Crystal & Symmetry & System & Functional & Remark & Result \\
\hline
(100)-oriented orthorhombic NbMo surface & Cmmm, no. 65 & slab thickness = 12.9 Å & PBE & doubtful & density of states within about 0.2 eV of the Fermi energy 1.000 states/eV per atom \\
dhcp Al & P6$_3$/mmc, no. 194 & - & SCAN & - & density of states within about 0.2 eV of the Fermi energy 0.391 states/eV per atom; mean carrier speed at the Fermi energy 13.20 10⁵ m/s \\